Computed values

| crystal | space group | method | remark | Pugh's ratio B/G | P-wave velocity V<sub>P</sub> [km/s] | transverse sound velocity [km/s] | mean sound velocity v<sub>m</sub> [km/s] | T<sub>Debye</sub> [K] | minimal lattice thermal conductivity (k<sub>min</sub>) [W/(m·K)] |
|---|---|---|---|---|---|---|---|---|---|
| Rh<sub>13</sub>Mn<sub>3</sub> | Amm2 | r²SCAN | metallic, and in good metals electrons carry most of the heat | 1.82 | 5.94 | 3.34 | 3.72 | 463 | 1.2 |